[r²SCAN] Zr₄InBiN₂ (#187): CIE L* = 81, a* = 1, CIELAB b* = 5, colour coordinate C* (CIELAB) = 6